DFT results

Cl substituting for Co at the Σ9 (221)[1-10] symmetric tilt grain boundary in fluorite CoSi2, areal solute density 0.79 atoms/nm² by LAK + Landauer transport (remark: the same calculation in r2SCAN missed its lab check on pure metals' clean boundaries; may not be converged) => impurity-induced excess boundary resistance (resistance × area) -0.16 fΩ m², Sharvin-corrected specific resistance 1.90 fΩ m², average probability of electron reflection 60.5 %, Landauer conductance per unit cross-sectional area 0.3186 ×10¹⁵ S/m²
beta-gallium(III) oxide, Cl interstitial migration, path: the lowest for long-range travel along one line, charge +1 by DFT-HSE06 (remark: a rival form or path lies close; not checked against measurements) => migration volume (positive if pressure raises the barrier) -2.5 Å³, slope of migration energy vs. tensile biaxial strain in the (001) plane 15 meV/%, change in migration barrier per unit tensile strain, uniaxial stress along [100] -68 meV/%
quartz (silica) [P3221], interstitial H atom (H(i)), charge -1, C1 symmetry, local vibrational mode: the highest of 3, mainly a stretch of Si-H by DFT-r2SCAN => KE(defect H)/KE(mode) 0.97, kinetic energy distribution (KED) fraction for one silicon atom 1.51 Å from the defect's hydrogen 0.02, polar angle θ of the displacement relative to c (defect H) 70 degrees
cluster of 5 Co atoms on graphene, minimum-energy surface-parallel geometry by r²SCAN+rVV10 => minimum Co–Co distance within the cluster 2.33 Å, shortest interatomic distance to C in the surface 2.02 Å, qB(cluster) 1.29 e, cluster-projected net spin moment, Hirshfeld scheme 10.1 Bohr magnetons, adhesion energy relative to the free cluster frozen in its supported geometry (positive = bound) 0.97 eV
bare Ru(0001) vs. a-SiO2 (4.1 OH/nm²), initial uptake of TaCl5 after the inhibitor aniline (100 Pa; a layer with a one-molecule gap in each cell wherever it stays), under 10 Pa of precursor by transition-state theory on r²SCAN+rVV10 (no better than guessing on published processes) (remark: this method missed its lab check on sticking probabilities; first steps on ideal surfaces, not a film's selectivity; one patch of a glass that a learned potential made; the slab has a lower form; this approach missed its lab check on selectivity; uptake on Ru(0001) may be too high) => lg of the substrate-to-substrate uptake rate ratio, Ru(0001) divided by SiO2, T = 250 °C 0.0, lg of the substrate-to-substrate uptake rate ratio, Ru(0001) divided by SiO2, T = 400 °C 0.2, lg of the substrate-to-substrate uptake rate ratio, Ru(0001) divided by SiO2, T = 550 °C 0.4
beta-silicon nitride, vacancy on the N sublattice (V(N)), charge 0, spin 1/2, on the N site with 3 Si at a mean 1.73 Å, about Cs symmetry, nucleus: N with 3 Si at 1.73 Å, 1.73 Å from the atom with the most spin by DFT-HSE06 => spin-up minus spin-down p occupation in the atom's PAW sphere 0.044 electrons
diamond cubic Si [Fd-3m], vacancy of Si, in its lowest form at each charge by DD-r²SCAN (remark: the spin is unsure) => lowest principal elastic dipole moment at charge 0 (positive sign: defect expands the lattice) -19.9 eV, second-largest principal component of the elastic dipole tensor for charge state 0 (positive if the defect expands the lattice) -19.9 eV, maximum eigenvalue of the elastic dipole tensor Pij for q = 0 (positive = expansive) 0.7 eV
reaction RuCp(CO)2* → Ru(CO)2* + (Cp)* on Ru(0001) by RPBE//rev-vdW-DF2 (remark: this method puts whole depositions too far uphill) => ΔE_rxn (species adsorbed separately) 0.38 eV
amorphous Al2O3 with 7.2 OH/nm², reaction AlMe3 → AlMe2* + Me* (AlMe3 = trimethylaluminium) at a full inhibitor layer of aniline (bound by aniline + OH* → C6H6N* + H2O; 4.5 per nm²), less one molecule per cell,, cell footprint 1.11 nm², gas pressure set to 10 Pa by transition-state theory on HSE06-D3(BJ)//r²SCAN+rVV10 (remark: not checked against measurements; one patch of a glass that a learned potential made; the product can fall back, so it assumes a further step that takes 1 s; the slab has a lower form; with estimated vibrations) => log10(net TOF / s⁻¹) at 150 °C, without competing reactions -1.9, log10(net TOF / s⁻¹) at 250 °C, without competing reactions -4.5, log10(net TOF / s⁻¹) at 350 °C, without competing reactions -6.3
aqueous cleavage of the Si-O bond of Si(OH)-O at a bridgehead of the cage Si(OSiH2O)3SiH (a cluster model of SiO2) by OH⁻, microsolvated by 3 extra waters, 1 mol/L etchant, associative route by PBE0-D3(BJ)/SMD//B3LYP-D4 (remark: this method missed its lab check) => free energy of activation ΔG_act (25 °C, max. rise from reactants or any prior minimum) 64.8 kJ/mol, log10 of the reaction rate per bond in 1/s from the Eyring equation at 25 °C with 1 M etchant 1.4
gallium phosphide (GaP), B on the P site (B(P)) by DFT-HSE06 (remark: may be too deep) => zero-phonon energy for electron capture at a centre of charge -1 1.61 eV, Franck–Condon shift for electron capture at charge -1 0.26 eV, average phonon energy for electron capture in charge state -1 44 meV, lower bound on the electron–phonon coupling strength (Huang–Rhys S) for electron capture at defect charge -1 5.8, classical barrier for nonradiative electron capture in the -1 charge state 1.78 eV, PL peak position for radiative electron capture by the -1 charge state 1.35 eV
a Ge dangling bond (backed by three Ge) near the interface of GeO2 on Ge(001), 1.5 Å into the Ge from interface 2, total charge 0, reaction: Ge• + H2 → Ge-H + H by r²SCAN+rVV10 + transition-state theory with a kT/h prefactor (remark: one path at one site in one model; the released atom ends up bonded, not free; the reactants have a lower arrangement; not checked against measurements) => log10 of the forward rate constant (s⁻¹) from the ZPE-corrected barrier at 125 °C 4.5, log10 of the forward rate constant (s⁻¹) from the ZPE-corrected barrier at 400 °C 8.2
amorphous In-Ga-Zn oxide (In:Ga:Zn = 2:3:1), Zn atom (bonded to 4 O at 1.91 to 2.07 Å), defect-free, quenched sample 1 by HSE06 on r²SCAN geometries (remark: such values missed their lab check; a learned potential made the glass) => ⁶⁷Zn quadrupolar coupling constant C_Q -27.7 MHz
atomic F adsorbed on Ir(211) precovered with 5.5 H per nm², 1.09 nm² cell by rev-vdW-DF2 => sum of net atomic Bader charges over the adsorbate -0.58 e, adsorption-induced work function change 0.10 eV, highest-frequency harmonic mode of the adsorbate 393 1/cm
rhodium aluminide (RhAl) [Pm-3m], freestanding 4 nm thick membrane with (110) surface orientation, made, thickness of 19 atomic planes by RPBE on rescaled r²SCAN geometries (remark: this method missed its lab check on elements' work functions) => Φ 4.75 eV
gaseous AlMe2(StBu)⁻, doublet, anion of: (tert-butanethiolato)dimethylaluminium by ωB97X-D3(BJ) => r(Al-C) (center to ligand) 2.004 Å, r(Al-S) 2.309 Å, C-Al-C bond angle 110 degrees, smallest angle subtended at aluminum by its carbon and sulfur neighbours 102 degrees, largest ∠C–Al–S 112 degrees
Al3Ru2 [I4/mmm], vacancy on the Ru sublattice (V(Ru)) by DFT-r2SCAN (remark: this method missed its lab check on diffusion in compounds; uses lower magnetic states in which it wasn't relaxed) => migration barrier in the basal plane 2.61 eV, activation energy for diffusion in the basal plane (formation + migration), stoichiometric crystal at 300 °C 4.71 eV
wurtzite AlN:La with 25% cation substitution and La columns running along the c axis, Al36La12N48 supercell, cell shape and volume relaxed to zero stress by DFT (LDA) (remark: not checked against measurements) => unit-cell parameter a 3.281 Å, lattice constant c 5.224 Å
silicon-rich hydrogenated amorphous silicon nitride (SiN:H) with 13% H (modelled as Si52N56H16), reaction Si-N + H2 → Si-H + H-N of one molecule with one Si-N bond, lowest found in a search over such bonds by PBE0-D3(BJ) on r²SCAN+rVV10 geometries (remark: the same calculation in r2SCAN+rVV10 missed its lab check on reaction energies; the glass is a bond-switching model) => E(product) − E(empty glass) − E(free molecule) -0.95 eV
amorphous phase of In-Ga-Zn-O with 3:1:2 cation stoichiometry, In atom (bonded to 6 O at 2.07 to 2.40 Å), quenched structure 6, no defects by LAK on r²SCAN geometries (remark: such values missed their lab check, which had only other elements; a learned potential made the glass) => ¹¹⁵In quadrupolar coupling constant C_Q 291 MHz
the reaction SiCl2I* → SiCl2* + I* on Ni/Si-terminated NiSi(111) by rev-vdW-DF2 (remark: this method missed its lab check) => intrinsic activation energy of the surface step, from the adsorbed reactant 0.09 eV
amorphous In-Zn oxide (In:Zn = 5:1), In atom (with a share of the trapped electrons; neighbours O at 2.16, 2.18, 2.18, 2.27 and 2.30 Å; nearest metal In at 3.08 Å; 2.84 Å from the defect) at interstitial H (charge -1; as a hydroxyl; nearest metals In at 2.7 Å, In at 2.8 Å, In at 2.8 Å, In at 2.8 Å and In at 2.9 Å) by LAK ΔSCF on r²SCAN geometries (remark: not checked against measurements; a learned potential made the glass; metals trap two of the electrons, and in HSE06 such forms are almost never as stable as charge +1; includes a lasting rearrangement of the glass; without the cell's charged background, about 0.2 eV higher per unit of positive charge) => In 3d chemical shift in binding energy, referenced to the average of all In sites in the defect-free film -0.11 eV
W substituting for one Ti atom at a depth of 4.5 Å in Ti(0001) by BEEF-vdW on rescaled rev-vdW-DF2 geometries (remark: the same calculation in rev-vdW-DF2 missed its lab check on pure metals; magnetic, but relaxed without spin) => substitution energy of W for Ti relative to bulk W and bulk Ti 0.69 eV
cobalt aluminide (CoAl) [Pm-3m], freestanding nanowire (growth direction [110], diameter 0.85 nm), 20 atoms/cell, cell formula Al10Co10 by r²SCAN on rescaled PBEsol geometries (remark: this method missed its lab check on elements' work functions) => Φ 4.29 eV